DFT results

Task: estimate the r2SCAN result for neutral antisite Ca on the Sr sublattice (site 1 of 2) in Sr2CaPbS4 (P2/m) (32-atom cell, from the pure elements).
Answer: energy of formation 0.03 eV

Q: What does r2SCAN give for neutral antisite Ag on the Pd sublattice in PdAgO3 (Cmmm) (30-atom cell, from the pure elements)?
A: The energy of formation is 1.94 eV.

Q: What does MACE-MPA-0+D3(BJ) (machine-learned potential) give for neutral antisite Ga on the Al sublattice in ScGa2AlN4 (Amm2) (32-atom cell, from the pure elements)?
A: The energy of formation is 1.76 eV.

Task: estimate the PBEsol result for a neutral Ba vacancy in Ba2Au4AgSi3 (P-4m2) (30-atom cell, from the pure elements).
Answer: energy of formation 3.65 eV

Task: estimate the HSE06 result for neutral H at an interstitial site in Cs2PaF7 (C2/c) (40-atom cell, from the pure elements) (remark: doubtful: it includes the strain energy of another functional's geometry).
Answer: energy of formation 2.72 eV

Q: What does optB88-vdW give for a neutral missing Sb atom (5-fold site) in Sr2CaPd4Sb3 (P-4m2) (30-atom cell, from the pure elements) (remark: doubtful: it includes the strain energy of another functional's geometry)?
A: The energy of formation is 1.61 eV.

Task: estimate the r2SCAN+rVV10 result for a neutral O interstitial in Pd3Ni3GeSi5 (P4mm) (48-atom cell, from the pure elements).
Answer: energy of formation 0.37 eV

Task: estimate the PBEsol result for a neutral Mg-on-Ga antisite in MgZrGa2 (P4/mmm) (32-atom cell, from the pure elements).
Answer: energy of formation 0.75 eV

Task: estimate the HSE06 result for neutral antisite Ga on the Ti sublattice in TiMo2GaC2 (P63/mmc) (48-atom cell, from the pure elements) (remark: doubtful: it includes the strain energy of another functional's geometry).
Answer: energy of formation 5.68 eV

Task: estimate the HSE06 result for neutral antisite As on the Sb sublattice in ordered InAs0.75Sb0.25 (I-42m) (32-atom cell, from the pure elements) (remark: doubtful: it includes the strain energy of another functional's geometry).
Answer: energy of formation -0.28 eV

Q: What does r2SCAN+rVV10 give for a neutral missing Ti atom (site 1 of 2) in Al4Ti3C6 (R-3m) (52-atom cell, from the pure elements)?
A: The energy of formation is 9.26 eV.

Q: What does SG4 give for neutral antisite Al on the P sublattice (next to 4 Ga) in Ga3AlP3Sb (Amm2) (32-atom cell, from the pure elements) (remark: doubtful: it includes the strain energy of another functional's geometry)?
A: The energy of formation is 2.12 eV.

Task: estimate the PBEsol result for a neutral C interstitial in Hf4ZrCN4 (I4mm) (50-atom cell, from the pure elements) (remark: doubtful).
Answer: energy of formation 4.35 eV

Q: What does SevenNet-l3i5 (machine-learned potential) give for a neutral missing Sn atom (next to 2 S and 4 Se) in Sn2Ge3S2Se3 (Cm) (50-atom cell, from the pure elements) (remark: doubtful: it relaxed to a cell whose proportions differ from the given one's by over 8%)?
A: The energy of formation is 0.38 eV.

Task: estimate the PBEsol result for a neutral O vacancy (site 1 of 3) in La2WO6 (P21/c) (36-atom cell, from the pure elements).
Answer: energy of formation 5.72 eV

Task: estimate the PBEsol result for neutral antisite Na on the Li sublattice in NaLiPo (P4/nmm) (24-atom cell, from the pure elements).
Answer: energy of formation 0.50 eV